At the PBEsol level, the point defect Se_P (next to 2 Al and 2 In) in Al2InP2Sb [Cm, No. 8] (dopant: Se, 12.5%) shows a computed widest gap near the Fermi level of 0.934 eV and a computed gap between filled and empty levels of 0.000 eV.
According to SevenNet-l3i5 (machine-learned potential), Ca4Sr4SiGe3 [I4mm, No. 107] has a volume of 32.1 Å³ per atom.
According to r2SCAN+D3(BJ), the (110) surface of Pd7Al3 [C2/m] (11.6 Å film) has a work function of 4.58 eV.
According to PET-OMat-S+D3(BJ) (machine-learned potential), Ga3InTe3S [Cm, No. 8] has a volume of 28.9 Å³ per atom.